First-principles data

crystal & space group & system & functional & remark & result \\
\hline
beta-gallium oxide & - & potassium interstitial & DFT-r2SCAN & - & d$_{min}$(K–O), q = +1 2.16 Å \\
Cu(acac)2 adsorbed on Al-terminated θ-CuAl2(001) precovered with 5.5 CH3 per nm² & - & 1.83 nm² cell, acac: acetylacetonate & RPBE//rev-vdW-DF2 & the same calculation in rev-vdW-DF2 missed its lab check on clean surfaces; a bond is so stretched that an adsorbate may be little more than its pieces; the layer rearranges into a higher form than its reference, and a lower one may exist; it may split as it lands & change in adsorption energy relative to the clean surface (positive = weaker binding) 2.30 eV \\
perovskite polymorph of SrTiO$_{3}$ & - & (110) film clamped to the lattice of BaSnO3, space group Cc, pseudocubic axes a ≤ b & r2SCAN+rVV10 & not checked against measurements & a 3.963 Å; cell length b 3.963 Å; lattice parameter c 4.121 Å; formula unit volume V$_{fu}$ 64.49 Å³; avg. ∠M–X–M (X = anion linking MX₆ octahedra) 166.2 degrees; maximum deviation of the cell angles from 90° 4.7 degrees \\
TiN (titanium nitride) & Fm$\bar{3}$m, no. 225 & unsupported 0.64-nm-thick nanosheet with (100) faces, made, slab of 3 atomic layers, ordered F adlayer (5.6 atoms/nm²) on the top surface, 300 K, transport along [001] & DFT-r2SCAN & not checked against measurements & width-normalized ballistic conductance at ΔE$_{F}$ = -0.2 eV 7.07 G₀/nm; width-normalized ballistic conductance at ΔE$_{F}$ = -0.1 eV 6.87 G₀/nm; width-normalized ballistic conductance at ΔE$_{F}$ = +0.1 eV 6.94 G₀/nm; width-normalized ballistic conductance at ΔE$_{F}$ = +0.2 eV 7.89 G₀/nm \\
gaseous SnF3(NH2) & - & name: amidotrifluorotin & ωB97M-V without VV10//ωB97X-D3(BJ) & - & net dipole moment 3.65 D \\
the gas-phase reaction SiEt(NMe2)3 → SiH(NMe2)3 + C2H4 & - & - & PBE0-D3(BJ) & - & magnitude of the imaginary frequency at the transition state 705 1/cm; breaking C-H bond length in the transition state 1.604 Å; breaking Si-C bond length in the transition state 2.254 Å; r‡(Si···H), forming 1.613 Å \\
gaseous W(CO)4(SMe2) & - & name: tetracarbonyl(dimethyl sulfide)tungsten & ωB97M-V without VV10//ωB97X-D3(BJ) & - & net dipole moment 6.91 D \\
reaction Ru(cyclo[CCHCHCHCHCH])(chd)* → Ru(chd)* + cyclo[CCHCHCHCHCH]* on Al-terminated RuAl(100) & - & chd: 1,3-cyclohexadiene & RPBE//rev-vdW-DF2 & the saddle has no imaginary mode on a rigid slab & forward activation barrier from the adsorbed reactant 0.93 eV \\